| formula | space group | system | theory | remark | density of states within about 0.2 eV of the Fermi energy [states/eV per atom] |
|---|---|---|---|---|---|
| AgInSe2 | P4/nmm | (100) surface, 5.9 Å film | DFT (PBEsol) | - | 0.576 |
| Cu2GeTe3 | No. 44 | (100) surface plane, 8.5 Å thick | rev-vdW-DF2 | doubtful | 0.283 |
| Ir4Pd | No. 12 | - | r2SCAN meta-GGA | - | 1.113 |
| Ac | - | (110) surface slab, around 10 angstroms thick, outermost actinium swapped out for lead | rev-vdW-DF2 | doubtful | 1.364 |
| hexagonal Pt2Si | - | (10-10) surface plane, 22.5 Å thick | DFT-LDA | - | 0.229 |
| Al4C2Si | No. 166 | (11-20) surface plane, 5.3 Å thick | r2SCAN meta-GGA | - | 0.069 |
| CaSb2 | No. 11 | - | WC | doubtful | 0.342 |
| AgCuS2 | P21/c | (010) surface, 4.8 Å film | PBE+D3(BJ) | - | 0.712 |
| AuTl2 | No. 140 | (101) surface plane, 4.5 Å thick | optB88-vdW | doubtful | 0.505 |
| Mn4Cu | No. 166 | (10-11) surface plane, 6.4 Å thick | r2SCAN meta-GGA | doubtful | 1.210 |
| NbRuCoAl | No. 99 | (110) surface plane, 6.5 Å thick | r2SCAN meta-GGA | doubtful | 0.520 |
| TaNbN2 | - | (010) surface slab, ca. 12 Å thick, in the ordered crystal's own setting | DFT-LDA | - | 0.429 |